Relaxed structures from a DFT study of Ir(C2H4)2Cp adsorbed on Si-terminated IrSi(011) (axes b < a < c)

They can include metastable forms and reference structures, such as a clean host or a free molecule. Learned potentials proposed many of the starting structures, and made any amorphous part.

A slab (C9H13Ir49Si48), relaxed in rev-vdW-DF2 with the first 48 atoms held:
119
Lattice="13.176 0 0 -5.5698 11.9409 0 0 0 27.5" pbc="T T F"
Si 6.923 2.416 6
Si -0.296 2.818 6
Si 2.237 5.401 6
Si 8.194 5.803 6
Si -2.449 8.386 6
Si 3.507 8.788 6
Si 6.04 11.371 6
Si -1.179 11.774 6
Ir 0.398 0.6 6.788
Ir 4.62 2.107 6.788
Ir 8.888 3.585 6.788
Ir -0.066 5.092 6.788
Ir 4.201 6.571 6.788
Ir 8.423 8.078 6.788
Ir -0.485 9.556 6.788
Ir 3.737 11.063 6.788
Ir 6.696 0.194 7.05
Ir 10.963 1.672 7.05
Ir 2.009 3.179 7.05
Ir 6.277 4.657 7.05
Ir -2.677 6.164 7.05
Ir 1.59 7.643 7.05
Ir 5.812 9.15 7.05
Ir -3.096 10.628 7.05
Si 2.703 0.961 7.837
Si 8.66 1.364 7.837
Si 11.193 3.947 7.837
Si 3.973 4.349 7.837
Si 6.506 6.932 7.837
Si -0.713 7.334 7.837
Si 1.82 9.917 7.837
Si 7.777 10.319 7.837
Si 12.434 0.724 8.916
Si 5.215 1.126 8.916
Si 7.747 3.709 8.916
Si 0.528 4.111 8.916
Si 3.061 6.694 8.916
Si 9.018 7.096 8.916
Si -1.625 9.68 8.916
Si 4.331 10.082 8.916
Ir 10.131 0.415 9.704
Ir 1.222 1.894 9.704
Ir 5.444 3.401 9.704
Ir 9.712 4.879 9.704
Ir 0.758 6.386 9.704
Ir 5.025 7.864 9.704
Ir -3.929 9.371 9.704
Ir 0.339 10.849 9.704
Ir 7.518 1.499 9.908
Ir -1.379 2.966 9.905
Ir 2.832 4.49 9.887
Ir 7.103 5.949 9.904
Ir -1.856 7.476 9.9
Ir 2.424 8.941 9.911
Ir 6.657 10.483 9.944
Ir -2.261 11.929 9.947
Si 3.508 2.284 10.697
Si 9.494 2.647 10.723
Si -1.177 5.257 10.701
Si 4.808 5.629 10.745
Si 7.306 8.245 10.705
Si 0.132 8.613 10.715
Si 2.621 11.223 10.729
Si -4.54 11.611 10.768
Si 0.087 2.053 11.886
Si 6.101 2.463 11.888
Si 8.551 5.07 11.867
Si 1.429 5.444 11.864
Si 3.871 8.068 11.887
Si -3.317 8.455 11.895
Si -0.796 11.055 11.857
Si 5.214 11.399 11.876
Ir 10.945 1.806 12.539
Ir 2.129 3.224 12.488
Ir -2.563 6.216 12.527
Ir 5.919 9.174 12.545
Ir 6.806 0.247 12.57
Ir 6.247 4.788 12.585
Ir 1.573 7.773 12.58
Ir -3.063 10.745 12.625
Ir 4.133 1.293 12.732
Ir -0.527 4.28 12.735
Ir 7.95 7.248 12.708
Ir 8.343 2.839 12.784
Ir 3.651 5.826 12.798
Ir -1.02 8.796 12.751
Ir 3.275 10.266 12.788
Ir 7.427 11.733 12.813
Si 9.058 0.608 13.391
Si 4.354 3.565 13.399
Si 10.319 4.009 13.383
Si -0.314 6.556 13.381
Si 5.634 6.988 13.422
Si 0.947 9.966 13.399
Si 1.796 1.038 13.568
Si 8.12 9.519 13.576
H 0.428 3.284 14.687
C -2.937 10.39 14.768
H -2 9.817 14.91
C -4.173 9.58 15.242
H 11.069 1.215 15.536
Ir 0.594 0.608 15.64
C 0.235 2.77 15.637
H -3.907 8.572 15.611
H 3.533 0.297 15.725
C -2.921 11.594 15.679
H 5.715 11.348 15.809
C 11.608 0.421 16.056
H 2.35 2.701 16.114
H -0.744 2.995 16.068
C -4.765 10.443 16.315
C 1.341 2.473 16.475
C -3.754 11.338 16.832
H 7.595 10.062 16.934
C 12.269 0.697 17.27
H 1.238 2.47 17.563
H 12.232 1.697 17.705
H -3.591 11.676 17.855
H 6.894 11.84 17.989
